compound; case; theory; shortest bond from adsorbate C to surface Si [Å]; shortest bond from adsorbate N to surface Si [Å]; shortest bond from adsorbed C to substrate C [Å]; largest change in d(C–C) from the free to the adsorbed molecule [Å]; largest change in C-N bond length on adsorption [Å]; largest change in C-H bond length on adsorption [Å]
pyridine adsorbed on bare 4H-SiC(11-20); coverage 0.93 per nm², intact; r²SCAN+rVV10; 1.92; 1.76; 1.61; 0.173; 0.157; 0.012